First-principles data

At the r2SCAN molecular dynamics level, the recoil ejection of I from the surface of Si(100)-(2×1), with one H on each dimer atom, then modified (H replaced by I: 0.8 per nm²) (kick along the outward normal to the I atom, which has 1 I-Si bond to the surface and is outermost, 1.18 nm² cell at 0 K, one trajectory after a recoil of 4.331 eV) shows an instantaneous restoring force experienced by I at time 20.59 fs of 1.81 eV/Å, an instantaneous restoring force experienced by I at time 42.59 fs of 1.94 eV/Å, an instantaneous restoring force experienced by I at time 71.19 fs of 1.76 eV/Å, an instantaneous restoring force experienced by I at time 104.19 fs of 1.31 eV/Å and an instantaneous restoring force experienced by I at time 148.19 fs of 0.44 eV/Å.